Crystal & Symmetry & System & Method & Remark & Conduction band minimum below the vacuum level [eV] & experiment \\
\hline
monoclinic GeS$_{2}$Se$_{2}$Sn & Pm & freestanding sheet, 2-layer & HSE06@PBE & doubtful & 5.8 & - \\
Al2SeS & R3m & sheet, 1 layer & PBE+D3(BJ) & - & 3.9 & - \\
rutile-type silicon(IV) oxide(101) surface & - & 9.0 Å thick & HSE06@PBE & - & 2.6 & SiO2 (phase not stated): electron affinity 0.9 eV \\
trigonal tellurium(0001) surface & P3$_{1}$21 & 11.9 Å thick & LAK & - & 4.8 & Te (P3121): electron affinity 4.6 eV \\
zinc-blende BP & F-43m & (110) surface, 9.6 Å film & PBE+D3(BJ) & - & 5.1 & - \\
2H epsilon-gallium monoselenide & - & freestanding sheet, 1L nanosheet & HSE06@PBE & - & 3.4 & GaSe (phase not stated): electron affinity 3.35 eV \\
trigonal HgSe$_{2}$Zn(11$\bar{2}$0) surface & P3m1 & 8.3 Å thick & PW91 & - & 4.4 & - \\
hexagonal cadmium monosulfide(10$\bar{1}$0) surface & - & 3.6 Å thick & r²SCAN & - & 3.6 & CdS (P63mc): electron affinity 4.5 eV (n-type) \\
Ce2ZrO6 & P-3m1 & (10-10) surface, 13.2 Å film & GGA-PBEsol & - & 3.6 & - \\
In2S3 & R-3m & sheet, 3 layers & HSE06 & - & 5.6 & - \\
CsCl-type caesium iodide(110) surface & Pm$\bar{3}$m & 12.7 Å thick & GGA-PBEsol & - & 1.5 & CsI (Pm-3m): electron affinity 0.1 eV \\
orthorhombic Al$_{2}$As$_{3}$Ga(100) surface & Imm2 & 12.1 Å thick & GGA-PBE & - & 4.1 & - \\
SnSb2S2Te2 & R3m & sheet, 2 layers & HSE06 & doubtful: the step to a band edge, which was taken from another method's bands, may not hold here & 4.0 & - \\
chalcopyrite silver gallium disulfide(110) surface & - & 8.2 Å thick & PBE0@PBE & - & 3.8 & - \\
tetragonal sodium rhenate(VII) & I4$_{1}$/a & (001) face, 5.8 Å thick & GGA-PBEsol & - & 4.3 & - \\
CrSiTe3 & - & neutral Cr-on-Si antisite in a sheet, 30-atom cell & LDA & doubtful & 5.1 & - \\